Q: What does PET-OMat-S (machine-learned potential) give for CdInSbSe [R3m, rhombohedral]?
A: The Voigt–Reuss–Hill shear modulus is 16.70 GPa, the polycrystalline Young's modulus (Hill) is 43.61 GPa, the elastic modulus C11 is 64.11 GPa, the elastic modulus C12 is 25.79 GPa, the elastic modulus C13 is 21.70 GPa and the elastic modulus C33 is 69.92 GPa.

Task: estimate the MACE-MPA-0 (machine-learned potential) result for PtSbSe [Pmn21, orthorhombic] (remark: without LO-TO splitting).
Answer: top zone-centre optical mode 191 cm^-1

Q: What does PBEsol give for the K2HgCl4 (0 0 1) surface [C2/m, monoclinic] (13.8 Å film)?
A: The ionization potential (IP) is 5.84 eV.

Task: estimate the r²SCAN result for the (100) surface of MnFe7 [Cmmm] (4.2 Å film).
Answer: mean density of states in a window of roughly ±0.2 eV centred on EF 0.761 states/eV per atom, spin polarization ratio near the Fermi energy -52.20 % and largest local magnetic moment (spin contribution) 4.267 μ_B

Q: What does HSE06 give for hafnium substituting for zirconium (Hf_Zr) in NaZr2AsTe2 [R-3m, rhombohedral] (1 in 8)?
A: The mean density of states in a window of roughly ±0.4 eV centred on EF is 0.243 states/eV per atom.

Q: What does r²SCAN give for antimony substituting for sulfur (Sb_S) (3-fold site) in Tl2Cu2ZrS4 [P-1, triclinic] (1 in 12)?
A: The substitution energy E_sub is 2.69 eV.

Task: estimate the r²SCAN result for the (001) surface of Co4GaSe8 [F-43m] (10.0 Å film).
Answer: mean density of states in a window of roughly ±0.2 eV centred on EF 0.428 states/eV per atom

Task: estimate the r²SCAN result for a neutral missing calcium atom (v_Ca) in NaCaCrH6 [F-43m, cubic] (36-atom cell).
Answer: M_tot per cell 9.999 μ_B and largest local magnetic moment (spin contribution) 2.578 μ_B

Q: What does r²SCAN give for a neutral Ge vacancy in Lu5Ge3O [P63/mcm] (36-atom cell)?
A: The mean outward relaxation of the nearest neighbours around the defect is -0.008 Å and the largest displacement of a host atom is 0.110 Å.

Q: What does BEEF-vdW give for the Y6Ga2Al (10-10) surface [P-62m, hexagonal] (20.2 Å film)?
A: The work function φ is 3.03 eV.

Task: estimate the PBEsol result for Pt5Cu3 [R-3m].
Answer: mean density of states in a window of roughly ±0.4 eV centred on EF 0.750 states/eV per atom, Voigt–Reuss–Hill shear modulus 88.56 GPa, polycrystalline Young's modulus (Hill) 237.1 GPa, elastic modulus C11 399.1 GPa, elastic modulus C12 175.7 GPa and elastic modulus C13 167.5 GPa

Task: estimate the r2SCAN+D3(BJ)-ATM+SOC result for a sheet of CaMgSbI [R-3m] (2 layers).
Answer: ionization potential (IP) 5.23 eV

Task: estimate the TM result for the InGa3N2As2 (11-20) surface [P3m1, trigonal] (9.1 Å film) (remark: doubtful: it includes the strain energy of another functional's geometry).
Answer: specific surface energy -0.04 J/m^2

Q: What does r²SCAN give for the Cd2OS (1 1 0) surface [I-42d, tetragonal] (7.7 Å film)?
A: The ionization potential (IP) is 6.05 eV.

Q: What does mBEEF give for a neutral missing molybdenum atom (v_Mo) in Ta3Mo [P4/nmm, tetragonal] (32-atom cell)?
A: The mean density of states in a window of roughly ±0.4 eV centred on EF is 1.027 states/eV per atom.

Q: What does r2SCAN+D3(BJ)-ATM give for a neutral missing cesium atom (v_Cs) in Cs2AuAs [Cmcm, orthorhombic] (32-atom cell) (remark: doubtful: the moment doesn't fit the electron count, so bands are partly filled on this k-mesh)?
A: The M_tot per cell is 0.750 μ_B and the largest local magnetic moment (spin contribution) is 0.080 μ_B.

Task: estimate the LDA result for the Ga2AlN3 (1 1 0) surface [C2221, orthorhombic] (4.2 Å film) (remark: doubtful).
Answer: work function φ 5.83 eV

Q: What does PBEsol give for the MoCo2Pt (1 0 0) surface [I-4m2, tetragonal] (5.5 Å film)?
A: The work function φ is 4.89 eV.

Q: What does PBEsol give for AgAu3Hg4S4 [P-1, triclinic]?
A: The length of lattice vector a is 6.254 Å, the ρ is 9.546 g/cc, the mean nearest-neighbour distance is 2.354 Å and the mean separation ⟨d⟩ between sulfur and its 3 closest neighbors is 2.359 Å.

Q: What does r2SCAN+D3(BJ) give for ordered Sb2S1.5Te1.5 [P2/m, monoclinic]?
A: The ΔHf is -0.19 eV per atom.

Task: estimate the MACE-MPA-0 (machine-learned potential) result for the Zr2Ni7 (0 0 1) surface [C2/m, monoclinic] (6.0 Å film).
Answer: specific surface energy 2.08 J/m^2

Task: estimate the PET-OMAD-S (machine-learned potential) result for hafnium substituting for molybdenum (Hf_Mo) in hexagonal moly disilicide (1 in 9).
Answer: substitution energy E_sub 0.36 eV

Q: What does HSEsol give for InGaAl4As6 [P3m1, trigonal]?
A: The calculated maximum bandgap in the neighbourhood of the Fermi energy is 1.298 eV and the calculated ε(lowest unoccupied) − ε(highest occupied) is 1.298 eV.

When LaAlO3 (R-3c) is measured, the band gap is 5.6 eV (perovskite).
Task: estimate the WC result for rhombohedral perovskite lanthanum aluminium oxide.
Answer: calculated maximum bandgap in the neighbourhood of the Fermi energy 3.779 eV and calculated ε(lowest unoccupied) − ε(highest occupied) 3.779 eV